First-principles data

crystal  space group  case  method  remark  result
Ti$_{10}$Mn$_{8}$FeRu  I4/mmm  -  DFT (PBEsol)  -  ΔH$_{f}$ -0.35 eV per atom
MnNiSn  F$\bar{4}$3m  (110) slab, 4.1 Å thick  PBEsol+DMFT  -  largest local d moment surviving at long times in the paramagnet 3.869 Bohr magnetons; max. d-shell μ$_{inst}$ 3.955 Bohr magnetons
Li6AsPS2Se6  Cm  -  LAK  doubtful: it includes the strain energy of another functional's geometry  ΔH$_{f}$ -0.92 eV per atom
Co$_{4}$Ni  Immm  -  PET-OMat-S (machine-learned potential)  without LO-TO splitting  highest optical phonon frequency at Γ 243 cm-1
Zr$_{2}$MoN$_{3}$  C2/m  neutral N-site vacancy (site 2 of 4), 36-atom simulation cell, with respect to the elemental phases  HSE06 hybrid DFT  doubtful: it includes the strain energy of another functional's geometry  formation enthalpy 2.62 eV
Ir3InAl2  P4/mmm  neutral N interstitial, 24-atom cell  r2SCAN meta-GGA  -  DOS within ~0.4 eV of E$_{F}$ 0.260 states/eV per atom
tungstic oxide (WO$_{3}$)  Pbcn  Fe-for-W substitution, site fraction 1/8  DFT (PBEsol)  doubtful  energy of substitution 7.39 eV
Ag$_{3}$BiSe$_{4}$  I$\bar{4}$2m  Na-for-Ag substitution (site 1 of 2), site fraction 1/12  DFT (PBEsol)  -  DOS within ~0.4 eV of E$_{F}$ 0.579 states/eV per atom
Pt3Cu4  R3m  (11-20) surface, 4.0 Å film  HSE06 hybrid DFT  doubtful: it includes the strain energy of another functional's geometry  E$_{surf}$ 1.90 J m⁻²
CaGeTe2  Pm  Ga substituting for Ge, 1 in 8  r2SCAN meta-GGA  -  theoretical largest energy gap near the Fermi level 0.671 eV; theoretical energy of the lowest unoccupied state relative to the highest occupied state 0.000 eV
MgLaCd  Cmcm  -  TM  doubtful: the cell and its end members may not have kept one structure  MgLa$_{2}$–MgCd$_{2}$ mixing energy (I4/mmm endmembers as reference) -145.9 meV atom⁻¹
RbCuF3  I4/mcm  (100) surface, 8.8 Å film  HSE06 hybrid DFT  doubtful: it includes the strain energy of another functional's geometry  E$_{surf}$ 0.22 J m⁻²
barium pyroselenite (BaSe$_{2}$O$_{5}$)  C2/c  2D slab, layer number N = 1  HSE06+D3  -  IP 7.20 eV
Ag$_{2}$PbBr$_{4}$  C2/m  -  vdW-DF2  -  theoretical minimum direct band gap 2.436 eV
Zr$_{3}$NiSi$_{3}$  C2/m  Ge-for-Si substitution (next to 1 Ni, 1 Si and 7 Zr), 8.33% Ge-doped  r²SCAN+rVV10  -  DOS within ~0.4 eV of E$_{F}$ 0.463 states/eV per atom
ditantalum silicide (Ta$_{2}$Si)  I4/mcm  Al-for-Ta substitution, site fraction 1/16  r²SCAN+SOC  -  DOS within ~0.4 eV of E$_{F}$ 0.475 states/eV per atom
ordered Ge$_{0.75}$Si$_{0.25}$  C2  Ga-for-Si substitution (next to 3 Ge and 1 Si), site fraction 1/6  rSCAN  doubtful: it includes the strain energy of another functional's geometry  energy of substitution 0.41 eV
Y$_{2}$Cu$_{4}$AlGe$_{3}$  P$\bar{4}$m2  In-for-Al substitution, site fraction 1/4  DFT-LDA  doubtful: it includes the strain energy of another functional's geometry  energy of substitution 0.68 eV
Pd$_{4}$Cu  I4/mmm  (110) slab, 3.9 Å thick  MEAM (force field)  -  E$_{surf}$ 1.67 J m⁻²
MoWNi4Si6  Pm  -  r2SCAN meta-GGA  -  density ρ 7.386 g cm⁻³; average distance from each atom to its closest neighbor 2.302 angstrom; cell length a 5.186 angstrom; length of lattice vector b 3.424 angstrom; c lattice constant 8.650 angstrom; ∠(a, c) of the conventional cell 90.00 °
Pd2Au  I4/mmm  -  HSEsol  -  DOS within ~0.4 eV of E$_{F}$ 0.753 states/eV per atom
TiW$_{3}$  Fm$\bar{3}$m  -  DFT-LDA  doubtful: it includes the strain energy of another functional's geometry  ΔH$_{f}$ -0.07 eV per atom
ordered MgGeP$_{1.5}$Sb$_{0.5}$  C2  -  HSE06 hybrid DFT  -  conduction-band effective mass 0.24 m₀
Rh3Pt  I4/mmm  -  r2SCAN meta-GGA  -  density ρ 14.83 g cm⁻³; average distance from each atom to its closest neighbor 2.710 angstrom; average distance from Pt to its 12 nearest neighbors 2.712 angstrom